DFT results

At the r2SCAN meta-GGA level, the (10-10) surface plane of Mg-Sc-Pd-Au compound Mg3Sc3Pd2Au in P-62m, no. 189 (d_slab = 18.7 Å) shows a work function φ of 3.42 eV.
At the HSE03 level, a thin film exposing the (101) face of manganese nitride (Mn3N2) (slab thickness of about 11 Å) (remark: not the ground state; doubtful: this k-mesh is coarse for a metal) shows a work function φ of 3.47 eV.
According to HISS, the (100) surface plane of Sr2CuO2ClI in I4mm, no. 107 (d_slab = 5.9 Å) has a work function φ of 4.72 eV.
At the r2SCAN meta-GGA level, the (010) surface plane of niobium vanadium antimonide (NbVSb4) in Cm, no. 8 (d_slab = 3.6 Å) shows a work function φ of 4.71 eV.
According to HSE06 hybrid DFT, the (110) surface plane of Ca-La-Zn-In compound CaLaZnIn in F-43m, no. 216 (d_slab = 5.3 Å) has a work function φ of 2.98 eV.
At the HISS level, the (101) surface plane of niobium vanadium silicide (Nb2VSi2) in P4/mbm, no. 127 (d_slab = 12.4 Å) shows a work function φ of 3.85 eV.
At the DFT (PBEsol) level, the (101) surface plane of Ag-Al compound AgAl3 in P4/nmm, no. 129 (d_slab = 11.3 Å) shows a work function φ of 4.25 eV.
At the HSE06 hybrid DFT level, the (010) surface of Zr4Zn2S in C2/m (9.4 Å film) shows a work function φ of 3.28 eV.